When Rh2ThSi2 (I4/mmm) is calculated with r2SCAN meta-GGA, the density of states N(E) averaged over approximately E_F ± 0.2 eV is 0.498 states/eV per atom.

When Pb2Hf3Ca3C2 (P-4m2) is calculated with r2SCAN meta-GGA, the density of states N(E) averaged over approximately E_F ± 0.2 eV is 0.518 states/eV per atom.

When CoNiMn2 (Pmm2) is calculated with DFT (PBE), the density of states N(E) averaged over approximately E_F ± 0.2 eV is 1.356 states/eV per atom, the mean Fermi speed is 2.173 10⁵ m/s, the spin polarization near the Fermi level is 3.31 % and the highest spin moment of any atom is 0.526 Bohr magnetons.

When PbMgLi2 (Fm-3m) is calculated with r2SCAN meta-GGA, the density of states N(E) averaged over approximately E_F ± 0.2 eV is 0.223 states/eV per atom and the mean Fermi speed is 8.780 10⁵ m/s.

Experiment gives Fe0.5Ni0.5 (alloy, Fm-3m) an ordered moment of 2.54 μB (single crystal, for Fe, 300 K, disordered, neutron scattering). We ran rVV10 on NiFe (R-3m) and found that its density of states N(E) averaged over approximately E_F ± 0.2 eV is 0.943 states/eV per atom, its mean Fermi speed is 3.339 10⁵ m/s, its spin polarization near the Fermi level is -57.97 % and its highest spin moment of any atom is 2.500 Bohr magnetons.

When LaFePtGe2 (I-4m2) (+1.5% biaxial strain in the (001) plane) is calculated with DFT (PBE), the density of states N(E) averaged over approximately E_F ± 0.2 eV is 0.830 states/eV per atom, the spin polarization near the Fermi level is -37.69 %, the highest spin moment of any atom is 2.229 Bohr magnetons, the total energy per atom referenced to zero strain is 3.242 meV per atom and the mean in-plane normal stress in the tension-positive convention is 2.064 GPa.

When Ta3B2Si (P-3m1) (+2.4% uniaxial deformation along [0001]) is calculated with DFT (PBEsol), the density of states N(E) averaged over approximately E_F ± 0.2 eV is 0.420 states/eV per atom.

We ran rev-vdW-DF2 on rock-salt VC (Fm-3m) and found that its density of states N(E) averaged over approximately E_F ± 0.2 eV is 0.570 states/eV per atom and its mean Fermi speed is 4.646 10⁵ m/s.

When Ni3Pt3CoMn (P-4m2) (-0.75% equibiaxial strain in (001)) is calculated with DFT-LDA, the density of states N(E) averaged over approximately E_F ± 0.2 eV is 1.424 states/eV per atom, the highest spin moment of any atom is 2.791 Bohr magnetons, the total energy per atom referenced to zero strain is 1.405 meV per atom, the mean in-plane normal stress in the tension-positive convention is -2.528 GPa and the spin polarization near the Fermi level is 40.87 %.

When SiC (Pmm2) (+1.2% equibiaxial strain in (010)) is calculated with DFT (PBE), the density of states N(E) averaged over approximately E_F ± 0.2 eV is 0.146 states/eV per atom and the mean in-plane normal stress in the tension-positive convention is 4.443 GPa.

We ran optB88-vdW on PtTiSe4 (P2/m) (at 8 gigapascals) (remark: doubtful) and found that its density of states N(E) averaged over approximately E_F ± 0.2 eV is 0.254 states/eV per atom.

When TiZrGe2 (P4/mmm) is calculated with r2SCAN meta-GGA, the density of states N(E) averaged over approximately E_F ± 0.2 eV is 0.236 states/eV per atom and the total-energy difference E − E_P-6m2 is 34.95 meV per atom.

When TiNb2MoC2 (Cm) is calculated with DFT (PBEsol), the density of states N(E) averaged over approximately E_F ± 0.2 eV is 0.514 states/eV per atom.

We ran DFT-LDA on Si2CGe (R3m) (-1% equibiaxial strain in (0001)) and found that its density of states N(E) averaged over approximately E_F ± 0.2 eV is 0.203 states/eV per atom.

When NaHgSc2Te4 (P4/mmm) is calculated with DFT (PBEsol), the density of states N(E) averaged over approximately E_F ± 0.2 eV is 0.319 states/eV per atom.

We ran r2SCAN meta-GGA on Se (Pmc2_1) (at 4.5 gigapascals) and found that its density of states N(E) averaged over approximately E_F ± 0.2 eV is 0.428 states/eV per atom and its mean Fermi speed is 12.52 10⁵ m/s.

When GaV3Ta3Ge (R3) is calculated with DFT (PBE), the density of states N(E) averaged over approximately E_F ± 0.2 eV is 1.493 states/eV per atom.

We ran WC on SnTi6Sb (P-6m2) (at 7.5 gigapascals) and found that its density of states N(E) averaged over approximately E_F ± 0.2 eV is 1.163 states/eV per atom.

When MoNb2CN2 (P3m1) is calculated with r2SCAN meta-GGA, the density of states N(E) averaged over approximately E_F ± 0.2 eV is 0.482 states/eV per atom.

We ran DFT (PBE) on VNbCO (R3m) and found that its density of states N(E) averaged over approximately E_F ± 0.2 eV is 0.455 states/eV per atom and its mean Fermi speed is 4.314 10⁵ m/s.

We ran DFT (PBE) on WCr3N4 (P-6m2) (remark: doubtful) and found that its density of states N(E) averaged over approximately E_F ± 0.2 eV is 0.698 states/eV per atom.

We ran r2SCAN meta-GGA on TaWP2I2 (P-6m2) and found that its density of states N(E) averaged over approximately E_F ± 0.2 eV is 0.774 states/eV per atom.

We ran DFT (PBE) on CoSi (Fm-3m) and found that its density of states N(E) averaged over approximately E_F ± 0.2 eV is 0.759 states/eV per atom and its total-energy difference E − E_P213 is 708.2 meV per atom.

When AgMo (P-6m2) is calculated with DFT-LDA, the density of states N(E) averaged over approximately E_F ± 0.2 eV is 0.730 states/eV per atom and the mean Fermi speed is 5.993 10⁵ m/s.